At the r2SCAN level, a neutral O-site vacancy (2-fold site) in tetragonal Cr$_{2}$AgScO$_{8}$ (I$\bar{4}$m2) (cell size N$_{atoms}$ = 36) shows a M$_{tot}$ per cell of 2 Bohr magnetons and a largest single-site spin moment (m$_{max}$) of 1.039 Bohr magnetons.
According to WC, a thin film exposing the (0001) face of Ga$_{2}$PAs (roughly 13 Å in thickness, outermost Ga sites occupied by In) has a work function of 4.65 eV.
At the r2SCAN level, Si-site Zn in cubic NiIrSi (F$\bar{4}$3m) (1 in every 8 substituted) (remark: doubtful) shows an energy of substitution of 2.77 eV.
According to optPBE-vdW, the (10-11) surface of Co2ZnSn4 (R-3m) (7.2 Å film) (remark: doubtful: it includes the strain energy of another functional's geometry) has a specific surface energy of 0.85 J/m².
According to r2SCAN, Rh12Ti3Al (Fmm2) has an enthalpy of formation of -0.56 eV/atom.
At the MACE-MPA-0+D3(BJ) (machine-learned potential) level, a neutral O-site vacancy in tetragonal IrRb$_{2}$CsO$_{4}$ (I$\bar{4}$m2) (supercell size: 32 atoms, reference: pure elements) shows a formation enthalpy of 2.14 eV.
According to HISS, the (11-20) surface of Ba2Pd6GaAl (R-3) (10.0 Å film) (remark: doubtful: it includes the strain energy of another functional's geometry) has a specific surface energy of 1.01 J/m².
At the r2SCAN level, orthorhombic Pd$_{5}$Te (Cmmm) shows a unit-cell edge length a of 4.136 Å, a b-axis length of 11.43 Å and a lattice parameter c of 4.060 Å.
At the MACE-MPA-0 (machine-learned potential) level, rhombohedral ZnCuRh$_{2}$Sc$_{4}$ (R$\bar{3}$m) shows an elastic tensor component C$_{44}$ of 36.90 GPa, a ν (Hill average) of 0.330, an aggregate compressional wave velocity V$_{P}$ of 4.899 km s⁻¹, a polycrystalline transverse sound velocity of 2.469 km s⁻¹ and a θ$_{D}$ from the mean sound velocity of 318.4 K.
At the PBEsol+DMFT level, the (11$\bar{2}$0) face of trigonal FeNaCs$_{2}$H$_{6}$ (P$\bar{3}$m1) (9.2 Å slab) shows a largest persistent d-electron local moment in the paramagnet of 1.156 Bohr magnetons and a largest equal-time local magnetic moment of any d shell of 1.647 Bohr magnetons.
At the HSE06+D3(BJ) level, monoclinic HfTeSCl$_{2}$ (Cm) shows a strong optical absorption onset E$_{onset}$ at 10 μm⁻¹ of 2.392 eV, a reflectance (589 nm) of 24.52 %, an index of refraction at 589 nm of 2.950, an optical extinction coefficient at a wavelength of 589 nm of 0.173, an index of refraction at 193 nm of 1.867 and an optical extinction coefficient at a wavelength of 193 nm of 1.187.
According to rVV10, monoclinic Nb$_{2}$PtS$_{4}$Se$_{2}$ (C2/m) has a lowest zone-center optical phonon frequency (negative if imaginary) of 61.38 cm⁻¹.